1. CV2 in No. 164, uniaxial strain ε = +2% along [0001]: DFT-r2SCAN average Poisson strain -0.327 %
2. YPtAuAg in No. 119, uniaxial strain ε = +0.5% along [001]: DFT-r2SCAN average Poisson strain -0.262 %
3. Ti3Co2Ir3 in P-62m, -3.6% uniaxial strain along [0001]: DFT-r2SCAN average Poisson strain 0.948 %
4. Ga3Al2PAs4 in No. 160, uniaxial strain ε = -0.8% along [11-20]: DFT-HSE06 average Poisson strain 0.181 %
5. 2H-WS2 in P63/mmc, +2% uniaxial strain along [11-20]: r²SCAN+D3(BJ) average Poisson strain -0.367 %
6. Ga4N3As in P3m1, +1.5% uniaxial strain along [1-100]: DFT-r2SCAN average Poisson strain -0.395 %
7. Ra2LaSbO6 in No. 148, uniaxial strain ε = -1.5% along [11-20]: DFT-PBEsol average Poisson strain 0.528 %
8. Li7TaO6 in No. 146, uniaxial strain ε = +2.4% along [0001]: DFT-r2SCAN average Poisson strain -0.642 %
9. W3Se2Te4 in P-6m2, -1.6% uniaxial strain along [0001]: r²SCAN+rVV10 average Poisson strain 0.093 %
10. CoPdNi4 in No. 156, uniaxial strain ε = +1.2% along [11-20]: DFT-r2SCAN average Poisson strain -0.367 %
11. TaPt2S3Se3 in No. 156, uniaxial strain ε = -1.6% along [1-100]: r²SCAN+D3(BJ) average Poisson strain 0.631 %
12. Mg5ZnTe6 in No. 162, uniaxial strain ε = +1% along [0001]: DFT-HSE06 average Poisson strain -0.230 %